At the r²SCAN+rVV10 level, Rb3PtSb [Cmcm] shows an E_form of -0.33 eV atom⁻¹.